Calculated properties

1. orthorhombic ordered CuSe0.5Te0.5 [Pmm2, #25], sheet, 1L: PBE+D3(BJ) (remark: doubtful) density of states within about 0.2 eV of the Fermi level 0.373 states/eV per atom
2. hexagonal Sn3Pt2 [P63/mmc, #194], (0001) surface plane, 13.0 Å thick film: DFT (LDA) density of states within about 0.2 eV of the Fermi level 0.436 states/eV per atom